Calculated properties

PBEsol on r²SCAN geometries predicts that Sn diffusion via vacancies in CuAl2 (copper dialuminide) (space group I4/mcm) (substitutional on the Al site, paired with V_Al) (remark: not checked against measurements; an upper bound; activation energies built on it missed their lab check) has an in-plane migration barrier, (110) plane of 0.75 eV, an upper bound on the 3D migration barrier of 1.09 eV and an E_saddle,max (solute hops) − E_min (solute–vacancy pair) of 0.63 eV.

PBEsol gives diffusion of the B interstitial or interstitialcy along the Σ19 (331)[1-10] symmetric tilt grain boundary in diamond-cubic Si (q = 0 e) (remark: not checked against measurements) an Em along [1-10] of 0.93 eV, an Em along [11-6] of 1.37 eV, an excess migration barrier over bulk for the easiest direction of 0.20 eV and a migration barrier in the easiest direction minus the bulk's, plus the segregation energy of -0.34 eV.

PBEsol predicts that the homoepitaxial Ru adatom on hcp Ru(10-11) (in a larger cell of 144 sites, ideal cut, lowest-energy termination) (remark: the same calculation in r2SCAN missed its lab check) has a migration barrier parallel to [010] of 1.10 eV and a migration barrier perpendicular to [010] of 1.11 eV.

PBEsol predicts that diffusion of the Ni self-interstitial along the (110) twin boundary in MnP-type NiSi (remark: not checked against measurements; a path might leave an antisite behind) has an Em along [1-10] of 1.27 eV, an excess migration barrier over bulk for the easiest direction of -0.75 eV and a migration barrier in the easiest direction minus the bulk's, plus the segregation energy of -0.83 eV.

RPBE on r²SCAN geometries gives Hf migration by the vacancy mechanism in HfB2 (space group P6/mmm) (self-diffusion) (remark: not checked against measurements; activation energies built on it missed their lab check) an in-plane migration barrier, (001) plane of 6.37 eV and an upper bound on the 3D migration barrier of 8.51 eV.

r2SCAN predicts that W hopping between interstitial positions in Nb4N3 (space group I4/mmm) (remark: not checked against measurements; a lower path may be missing) has an in-plane migration barrier, (001) plane of 2.69 eV, an activation energy for migration in three dimensions of 2.78 eV and a solution energy at the highest saddle point, relative to bulk W of 10.74 eV.

HSE06 predicts that Ti hopping between interstitial positions in ordered Hf0.5Zr0.5O2 (space group Pc) (an ordered alloy, path: the lowest for long-range travel along one line, charge +2) (remark: depends on the cell's size; a change of spin could lower the barrier; not checked against measurements) has a barrier height for migration of 2.93 eV.

RPBE predicts that Mo vacancy in Mo5Si3 (space group I4/mcm) (remark: the same calculation in r2SCAN missed its lab check on diffusion in compounds; a lower path may exist) has an activation energy for migration within the ab plane of 4.28 eV and a basal-plane diffusion activation energy Q, E_f + Em, stoichiometric composition at 300 °C of 5.28 eV.

HSE06 gives Ni migration by the interstitial mechanism in HfO2 (space group Pca21) (path: the lowest for long-range travel along one line, charge +2) (remark: not checked against measurements) a barrier height for migration of 2.46 eV and a migration volume ΔVm = ∂Em/∂P of -0.4 Å3.

r2SCAN gives Mg hopping between interstitial positions in 3C-silicon carbide (space group F-43m) (path: the lowest for long-range travel, charge +2) (remark: not checked against measurements) a barrier height for migration of 2.59 eV, a migration volume ΔVm = ∂Em/∂P of 1.6 Å3, a dE_m/dε for in-plane biaxial strain, (001) plane (ε > 0 in tension) of -31 meV/%, a smallest signed change in migration barrier per unit tensile strain over all orientations, uniaxial stress along [110] of -80 meV/% and a maximum strain derivative of the migration barrier over orientations, uniaxial stress along [110] (tensile strain positive) of 48 meV/%.

PBEsol predicts that diffusion of the pair of substitutional Si and a vacancy on Ti sites along the Σ3 (111)[1-10] symmetric tilt grain boundary in rock-salt TiN (remark: not checked against measurements) has an Em along [1-10] of 3.76 eV, an Em along [11-2] of 3.76 eV, an excess migration barrier over bulk for the easiest direction of -0.21 eV and a migration barrier in the easiest direction minus the bulk's, plus the segregation energy of -0.14 eV.

PBEsol on r²SCAN geometries predicts that Mo migration by the interstitial mechanism in NbC (space group Fm-3m) (remark: not checked against measurements; the ideal crystal is unstable in this method) has an activation energy for migration in three dimensions of 0.27 eV and a solution energy at the highest saddle point, relative to bulk Mo of 9.86 eV.

optB86b-vdW on r²SCAN geometries gives Ti hopping between interstitial positions in TaN (tantalum nitride) (space group P-6m2) (remark: not checked against measurements; a lower path may be missing) an in-plane migration barrier, (001) plane of 2.09 eV, an upper bound on the 3D migration barrier of 2.51 eV and a solution energy at the highest saddle point, relative to bulk Ti of 12.73 eV.

r2SCAN predicts that diffusion of the Ti self-interstitial along the coincidence interface of C54 TiSi2(001) with bcc Ta(110) (matched at 6:15 surface cells, rotated by 10.7°, Ta strained by 1.6% and 0.2%, with a the shortest axis and c the longest) (remark: this method missed its lab check; an idealized interface) has an Em along [110] of 2.69 eV and a migration energy in the plane, orthogonal to [110] of 2.69 eV.

optB86b-vdW on r²SCAN geometries gives Cu diffusion via vacancies in MoP (molybdenum phosphide) (space group P-6m2) (substitutional on the Mo site, paired with V_Mo) (remark: not checked against measurements; a structure wasn't relaxed in its final electronic state; a saddle isn't fully relaxed; activation energies built on it missed their lab check) an in-plane migration barrier, (001) plane of 3.75 eV, an upper bound on the 3D migration barrier of 4.90 eV and an E_saddle,max (solute hops) − E_min (solute–vacancy pair) of 0.28 eV.

PBEsol predicts that interstitial Al in Al3V (space group I4/mmm) (D022 structure) (remark: the same calculation in r2SCAN missed its lab check on diffusion in compounds) has an activation energy for migration within the ab plane of 0.77 eV and a basal-plane diffusion activation energy Q, E_f + Em, stoichiometric composition at 300 °C of 5.77 eV.

r2SCAN predicts that Ni migration by the vacancy mechanism in Ta2C (space group P-3m1) (on Ta's site, paired with a vacancy of Ta) (remark: not checked against measurements; activation energies built on it missed their lab check) has an in-plane migration barrier, (001) plane of 3.30 eV, an upper bound on the 3D migration barrier of 4.80 eV and an E_saddle,max (solute hops) − E_min (solute–vacancy pair) of 1.94 eV.

PBEsol predicts that diffusion of the Al self-interstitial along the Σ9 (221)[1-10] symmetric tilt grain boundary in CsCl-type RuAl (remark: not checked against measurements; a path might leave an antisite behind; may depend on the cell's width) has an Em along [1-10] of 2.63 eV.

HSE06 predicts that the Ti–vacancy pair moving on the In sublattice in cubic indium phosphide (space group F-43m) (path: the lowest for long-range travel, charge -2) has a barrier height for migration of 1.57 eV.

PBEsol on r²SCAN geometries gives Pt hopping between interstitial positions in TiC (titanium carbide) (space group Fm-3m) (remark: not checked against measurements) an activation energy for migration in three dimensions of 3.16 eV, a solution energy at the highest saddle point, relative to bulk Pt of 10.03 eV, an energy of the true interstitial relative to the lowest-energy configuration, in which it occupies a host site of 3.04 eV and an Em for the direct interstitial mechanism, solute never residing on a host site of 0.47 eV.

RPBE predicts that the Si adatom on the mixed Ru/Si-terminated RuSi(211) surface (CsCl structure) (non-reconstructed surface) (remark: the same calculation in r2SCAN missed its lab check on pure metals' adatoms; this ideal face wouldn't be stable in equilibrium) has a migration barrier parallel to [01-1] of 1.25 eV and a migration barrier perpendicular to [01-1] of 1.02 eV.

r2SCAN predicts that diffusion of the interstitial C along the (112)[1-10] symmetric tilt grain boundary in C11b WSi2 (remark: not checked against measurements) has an Em along [1-10] of 1.51 eV, an Em along [11-1] of 1.41 eV, an excess migration barrier over bulk for the easiest direction of 0.53 eV and a migration barrier in the easiest direction minus the bulk's, plus the segregation energy of -1.76 eV.

PBEsol gives O migration by the interstitial mechanism in Al (space group Fm-3m) (path: the lowest for long-range travel) a barrier height for migration of 1.04 eV.

PBEsol predicts that the surface vacancy on fcc Rh(311) (larger simulation cell, 165 sites, ideal bulk termination) (remark: the same calculation in r2SCAN missed its lab check on pure metals' adatoms) has a migration barrier parallel to [0-11] of 1.19 eV and a migration barrier perpendicular to [0-11] of 1.63 eV.

r2SCAN predicts that diffusion of the W vacancy along the coincidence interface of tetragonal WSi2(110) with N-terminated TiN(111) (4:9 coincidence cell, rotation angle 0.2°, TiN strained by 1.2% and 0.4%) (remark: this method missed its lab check; an idealized interface) has an Em along [-111] of 4.46 eV, a migration energy in the plane, orthogonal to [-111] of 7.13 eV, an excess migration barrier over bulk for the easiest direction of -1.94 eV and a migration barrier in the easiest direction minus the bulk's, plus the segregation energy of -4.81 eV.

PBEsol predicts that the Mg–vacancy pair moving on the Pt sublattice in fcc platinum (path: the lowest for long-range travel) has a barrier height for migration of 1.33 eV.

PBEsol gives Ca migration by the vacancy mechanism in wurtzite ZnO (space group P63mc) (path: the lowest for long-range travel within one plane, on Zn's site, paired with a vacancy of Zn, charge -2) (remark: not checked against measurements) a barrier height for migration of 1.12 eV.

r2SCAN predicts that Nb migration by the vacancy mechanism in Nb2N (space group P-31m) (self-diffusion) (remark: not checked against measurements; activation energies built on it missed their lab check) has an in-plane migration barrier, (001) plane of 3.12 eV and an upper bound on the 3D migration barrier of 3.76 eV.

RPBE predicts that the Ni self-interstitial (Ni_i) in Ni5Al3 (space group Cmmm) (a < b setting) (remark: the same calculation in r2SCAN missed its lab check on diffusion in compounds) has an activation energy for migration along [100] of 0.56 eV, a total activation enthalpy of diffusion along [100], ΔHf + ΔHm, at stoichiometry and 300 °C of 3.92 eV, a migration energy along a, referenced to the lowest-energy metastable state on the migration path of 0.16 eV, an Em along b of 0.41 eV, a b-axis diffusion activation energy, E_f + Em, stoichiometric crystal at 300 °C of 3.76 eV and a migration barrier along c of 0.41 eV.

RPBE predicts that a Mo vacancy (VMo) in Al8Mo3 (space group C2/m) (angle between the a and c axes of 101°) (remark: the same calculation in r2SCAN missed its lab check on diffusion in compounds; a lower path may exist; uses lower magnetic states in which it wasn't relaxed) has an Em along b of 3.50 eV, a b-axis diffusion activation energy, E_f + Em, stoichiometric crystal at 300 °C of 5.08 eV, a b-direction migration barrier Em (reference: lowest metastable intermediate on the path) of 3.15 eV, a migration barrier along c of 4.08 eV and an Ea of diffusion along [001], formation energy included, stoichiometric material at 300 °C of 5.66 eV.

DD-PBE0 gives diffusion of the O self-interstitial in bulk rock-salt MgO (q = -2 e) (remark: not checked against measurements; no finite-size charge correction) a migration energy (Em) of 0.34 eV.

HSE06 gives Be hopping between interstitial positions in beta-gallium oxide (space group C2/m) (path: the lowest for long-range travel along one line, charge +2) (remark: not checked against measurements) a barrier height for migration of 0.86 eV, a migration volume ΔVm = ∂Em/∂P of 1.8 Å3, a dE_m/dε for in-plane biaxial strain, (001) plane (ε > 0 in tension) of -66 meV/% and a strain coefficient of the migration energy under uniaxial tension along [100] of 1 meV/%.